First-principles data

(0001) face of ruthenium with 25% of its hcp hollows filled by oxygen in a 2×2 superstructure, Cl atom (in a molecule with no bond to the surface; bonded to 2 F) of intact adsorbed ClF3, areal coverage of 0.99 per square nanometer
functional: PBEsol ΔSCF on r2SCAN+rVV10 geometries
remark: its lab check passed, but had no case like this; partly dissociated, with a bond stretched by over 18%; at best metastable, as a reacted form is lower; a charge-transfer final state, so the main line may lie higher
Cl 2p3/2 core-electron binding energy (CEBE) from E_F on a scale anchored to one measured line: 200.89 eV

uncovered (110) face of tungsten, Cl atom (bonded to Si, and to W of the surface; one of 3 alike) of intact adsorbed SiHCl3, areal coverage of 0.88 per square nanometer
functional: r2SCAN ΔSCF on r2SCAN+rVV10 geometries
remark: its lab check passed, but had no case like this; at best metastable, as a reacted form is lower
Cl 2p3/2 core-electron binding energy (CEBE) from E_F on a scale anchored to one measured line: 200.83 eV

hydroxylated m-HfO2(-111) with terminal and bridging OH coverages of 2.3 and 2.3 nm⁻², Cl atom (bonded to Si, and to Hf of the surface; Cl-Si 2.14 Å, Cl-surface Hf 2.99 Å) of intact adsorbed SiCl4, areal coverage of 0.76 per square nanometer
functional: r2SCAN ΔSCF on r2SCAN+rVV10 geometries
remark: its lab check passed, but had no case like this; at best metastable, as a reacted form is lower
Cl 2p3/2 BE (vs. E_vac of the adsorbate-free surface, one-point calibration to experiment): 204.93 eV

(0001)-oriented α-Al2O3 with its surface hydroxylated to 15.3 bridging OH per nm², Cl atom (bonded to Ti; accepting an H bond from O; one of 4 alike) of intact adsorbed TiCl4, areal coverage of 0.73 per square nanometer
functional: HSE06 ΔSCF on r2SCAN+rVV10 geometries
remark: its lab check passed, but had no case like this
Cl 2p3/2 BE (vs. E_vac of the adsorbate-free surface, one-point calibration to experiment): 201.87 eV

uncovered (110) face of molybdenum, Cl atom (bonded to Al) of intact adsorbed AlCl3, areal coverage of 0.89 per square nanometer
functional: PBEsol ΔSCF on r2SCAN+rVV10 geometries
remark: its lab check passed, but had no case like this; at best metastable, as a reacted form is lower; a charge-transfer final state, so the main line may lie higher
Cl 2p3/2 core-electron binding energy (CEBE) from E_F on a scale anchored to one measured line: 198.65 eV

2×1-reconstructed Si(100) slab with both atoms of every dimer singly Cl-terminated, surface Cl atom (bonded to Hf of the adsorbate; 2.4 Å above the adsorbate-free surface's top heavy atom) beside reacted Hf(OMe)4 (turned into C4H12Cl2HfO4 (with Cl2 from the slab, on Si)), areal coverage of 0.85 per square nanometer
functional: r2SCAN ΔSCF on r2SCAN+rVV10 geometries
remark: its lab check passed, but had no case like this; other products may be lower
Cl 2p3/2 BE (vs. E_vac of the adsorbate-free surface, one-point calibration to experiment): 203.77 eV

OH-terminated amorphous InGaZnO4 (6.9 OH nm⁻²), Cl atom (in ClMoO2; bonded to Mo; accepting an H bond from O) of the adsorbed product of the step O-H* + MoO2Cl2 → O-MoO2Cl* + HCl, areal coverage of 0.86 per square nanometer
functional: HSE06 ΔSCF on r2SCAN+rVV10 geometries
remark: its lab check passed, but had no case like this; one small patch, and a learned potential made the glass; the surface is metastable, as it has a lower form; the product may have lower forms
Cl 2p3/2 BE (vs. E_vac of the adsorbate-free surface, one-point calibration to experiment): 204.46 eV

OH-terminated amorphous SiO2 (4.1 OH nm⁻²), Cl atom (in a molecule with no bond to the surface; bonded to Si; accepting an H bond from O; one of 3 alike) of intact adsorbed Si(nPr)Cl3, areal coverage of 0.69 per square nanometer
functional: HSE06 ΔSCF on r2SCAN+rVV10 geometries
remark: its lab check passed, but had no case like this; one small patch, and a learned potential made the glass; the surface is metastable, as it has a lower form
Cl 2p3/2 BE (vs. E_vac of the adsorbate-free surface, one-point calibration to experiment): 205.90 eV